Calculated properties

With r2SCAN, against HSE06's band edges, we obtain for interstitial Na in Zn2SiO4 [Fd-3m] a defect donor level below the conduction band edge of 1.90 eV, an acceptor CTL w.r.t. VBM of 4.08 eV and a depth of the deepest CTL from the closest band edge of 1.90 eV.